{"compound": "2H-tungsten disulfide", "system": "Al-on-W substitution (AlW), each chemical potential set to the energy per atom of the pure element", "method": "r²SCAN+rVV10 with HSE06 band edges", "remark": "a lower state may be missing; not checked against measurements", "defect formation energy E^f for a mid-gap Fermi level [eV]": 2.58, "favored charge state for the Fermi level at the gap center [e]": -1}
{"compound": "gas-phase ion-pair formation e⁻ + GaCpMe2 → GaCpMe⁺ + CH3⁻ + e⁻", "method": "r²SCAN-D4//ωB97X-D3(BJ)", "remark": "not checked against measurements", "thermodynamic energy threshold E_thr at 0 K [eV]": 8.50}
{"compound": "amorphous SiO2 with 4.1 OH per nm²", "system": "reaction O-H* + RuO4 → O-RuO3(OH)* at a full inhibitor layer of butyl(dimethylamino)dimethylsilane (bound by SiMe2(nBu)(NMe2) + H* → SiC6H15* + C2H7N; 2.1 per nm²), less one molecule per cell,, 1.45 nm² cell, gas at 10 Pa", "method": "transition-state theory on r²SCAN+rVV10", "remark": "not checked against measurements; one patch of a glass that a learned potential made; the product can fall back, so it assumes a further step that takes 1 s; the slab has a lower form; with estimated vibrations", "log10(net TOF / s⁻¹) at 150 °C, without competing reactions": -22.7, "log10(net TOF / s⁻¹) at 250 °C, without competing reactions": -20.7, "log10(net TOF / s⁻¹) at 350 °C, without competing reactions": -19.3}
{"compound": "Br-loss channel forming RuOBr⁻ in DEA to gaseous RuOBr2", "method": "CCSD(T)//ωB97X-D3(BJ)", "remark": "not checked against measurements; some of this molecule's thresholds have a large triples correction; a ground state's spin is unsure; spin-contaminated", "thermodynamic energy threshold E_thr at 0 K [eV]": 0.55}